| Compound | Space group | Case | Theory | DOS within ~0.4 eV of EF [states/eV per atom] |
|---|---|---|---|---|
| Ca5Mg | No. 189 | Mg_i^0 defect, supercell size: 36 atoms | r²SCAN | 1.032 |